We ran r2SCAN meta-GGA on Ni7GaBi2As2 (I4/mmm) and found that its mean Bader charge (Ni) is -0.08 e, its mean Bader charge (Ga) is 0.42 e, its mean Bader charge (Bi) is 0.26 e and its mean Bader charge (As) is -0.19 e. We ran r2SCAN meta-GGA on Ti4CP2 (Pbam) and found that its mean Bader charge (Ti) is 1.44 e, its mean Bader charge (C) is -2.17 e and its mean Bader charge (P) is -1.79 e.